Computed values

Formula & Symmetry & Theory & Energy of mixing ΔE$_{mix}$ (reference states: HgS and HgSe, both in space group P42/mnm) [meV atom⁻¹] \\
\hline
orthorhombic ordered HgSe$_{0.5}$S$_{0.5}$ & Cmmm & r²SCANh & 4.318 \\